{"compound": "diamond cubic Si", "system": "interstitial zinc (Zn_i), charge +1, spin 1/2, about Td symmetry, nucleus: Si with 4 Si at 2.35 to 2.36 Å, 4.83 Å from the atom with the most spin, mean of 4 alike", "method": "HSE", "remark": "probably depends on the cell's size; the isotropic part lacks core polarization", "²⁹Si Fermi contact term [MHz]": -65.7, "anisotropic HF interaction constant b for ²⁹Si (defined by A∥ = a + 2b) [MHz]": -5.04}